At the PBEsol at r2SCAN's lattice level, a vacancy–hydrogen defect pair (V_Ga–Hᵢ) in gallium(III) phosphide (q = -2, C3v) shows a length of the H–P bond at the defect center in a supercell of 64 lattice sites with single-k-point sampling of 1.443 Å.